r²SCAN-D4//ωB97X-D3(BJ) run on gaseous MnH(CO)3, name: tricarbonylhydridomanganese (remark: not checked against measurements; a ground state's spin is unsure; this method's vertical and adiabatic electronic energies are in an impossible order, so at least one is poor) finished: first vertical ionization energy = 7.99 eV, IE_ad = 8.10 eV
r²SCAN-D4//ωB97X-D3(BJ) run on gaseous Mg(tBu)2, name: bis(tert-butyl)magnesium (remark: not checked against measurements) finished: first vertical ionization energy = 6.80 eV, IE_ad = 6.44 eV, electron affinity (adiabatic) = 0.61 eV, vertical detachment energy (VDE) of the anion = 0.93 eV
ωB97M-V//ωB97X-D3(BJ) run on gaseous ScPhCl2, name: dichloro(phenyl)scandium (remark: not checked against measurements) finished: first vertical ionization energy = 9.56 eV, ionization energy (adiabatic, cation rearranged) = 8.07 eV, vertical electron affinity = 0.97 eV, AEA (anion rearranges) = 1.55 eV, E(neutral) − E(anion) at the rearranged anion geometry = 1.81 eV
r²SCAN-D4//ωB97X-D3(BJ) run on gaseous Cu(acac)(NMe3), name: (acetylacetonato)(trimethylamine)copper (remark: not checked against measurements; the double hybrid and the other functionals disagree) finished: first vertical ionization energy = 6.37 eV, IE_ad = 6.00 eV
ωB97M-V//ωB97X-D3(BJ) run on gaseous La(SiMe3)Cl2, name: dichloro(trimethylsilyl)lanthanum (remark: not checked against measurements) finished: first vertical ionization energy = 7.71 eV, IE_ad = 6.94 eV, vertical electron affinity = 0.68 eV, AEA (anion rearranges) = 1.14 eV, E(neutral) − E(anion) at the rearranged anion geometry = 1.43 eV
CCSD(T)//ωB97X-D3(BJ) run on gaseous InCl2(NC4H8), name: dichloro(pyrrolidino)indium (remark: not checked against measurements) finished: first vertical ionization energy = 8.60 eV, vertical electron affinity = 0.48 eV, electron affinity (adiabatic) = 1.82 eV, vertical detachment energy (VDE) of the anion = 2.60 eV
r²SCAN-D4//ωB97X-D3(BJ) run on gaseous La(NHMe)3, name: tris(methylamido)lanthanum (remark: not checked against measurements) finished: first vertical ionization energy = 6.65 eV, ionization energy (adiabatic, cation rearranged) = 6.67 eV, electron affinity (adiabatic) = 0.25 eV, vertical detachment energy (VDE) of the anion = 0.34 eV
PBE0-D3(BJ)//ωB97X-D3(BJ) run on gaseous ScCp2H, name: bis(cyclopentadienyl)hydridoscandium (remark: not checked against measurements) finished: first vertical ionization energy = 8.32 eV, ionization energy (adiabatic, cation rearranged) = 6.76 eV, electron affinity (adiabatic) = 0.31 eV, vertical detachment energy (VDE) of the anion = 0.36 eV
r²SCAN-D4//ωB97X-D3(BJ) run on gaseous PdCl2(tmeda), name: dichloro(tetramethylethylenediamine)palladium (remark: not checked against measurements) finished: first vertical ionization energy = 7.78 eV, IE_ad = 7.89 eV, vertical electron affinity = 0.41 eV, electron affinity (adiabatic) = 1.14 eV, vertical detachment energy (VDE) of the anion = 1.98 eV
PBE0-D3(BJ)//ωB97X-D3(BJ) run on gaseous La(NMe2)2(OH), name: bis(dimethylamido)(hydroxo)lanthanum (remark: not checked against measurements) finished: first vertical ionization energy = 6.88 eV, IE_ad = 6.40 eV, vertical electron affinity = 0.26 eV, electron affinity (adiabatic) = 0.41 eV, vertical detachment energy (VDE) of the anion = 0.53 eV
CCSD(T)//ωB97X-D3(BJ) run on gaseous MgCp2, name: bis(cyclopentadienyl)magnesium (remark: not checked against measurements) finished: first vertical ionization energy = 8.23 eV, IE_ad = 8.02 eV
PBE0-D3(BJ)//ωB97X-D3(BJ) run on gaseous Si(GeH3)(NMe2)3, name: tris(dimethylamino)(germyl)silane (remark: not checked against measurements) finished: first vertical ionization energy = 7.38 eV, IE_ad = 7.18 eV
ωB97M-V//ωB97X-D3(BJ) run on gaseous Zr(NMe2)3(O2CH), name: tris(dimethylamido)(formato)zirconium (remark: not checked against measurements) finished: first vertical ionization energy = 7.75 eV, IE_ad = 6.87 eV